Computed values

Calculations on CuAl7 (space group C2/m, monoclinic) ((001) biaxial strain, ε = -3.6%) with LDA yield an average DOS within approximately ±0.2 eV of the Fermi level of 0.358 states/eV per atom.